Simulation summary

TiHfGe2O8 (P-1) was studied in MACE-MPA-0+D3(BJ) (machine-learned potential), where its ΔE_mix vs. P21/c TiGeO4 and P21/c HfGeO4 equals 3.569 meV per atom.